Computed values

Calculations on a (110)-cut slab of Y3Pt2Ni (thickness ≈ 12 Å, indexed as {110} in the underlying cubic cell, Au substituted for the outermost Pt) with vdW-DF-cx (remark: doubtful) yield a N(E) within ~0.2 eV of E_F of 0.563 states/eV per atom.